underdense amorphous InGaZnO$_{4}$ of density 5.24 g/cm³, O atom (neighbours Zn at 1.89 Å (which has 4 O), Zn at 2.02 Å (4 O), In at 2.15 Å (5 O), In at 2.17 Å (6 O); 2.45 Å from the defect) at interstitial H (charge 0; as H on metal; nearest metals Zn at 1.7 Å, Zn at 2.3 Å, Zn at 2.9 Å, Ga at 3.1 Å and In at 3.4 Å)
functional: HSE06 on r²SCAN geometries
remark: a learned potential made the glass; this form is never the stable one in HSE06
A$_{iso}$(¹⁷O): -50.7 MHz
¹⁷O hyperfine principal value (smallest in magnitude): -37.4 MHz
intermediate-magnitude principal value of the ¹⁷O hyperfine tensor: -37.6 MHz
¹⁷O HFC tensor principal value of greatest magnitude: -77.1 MHz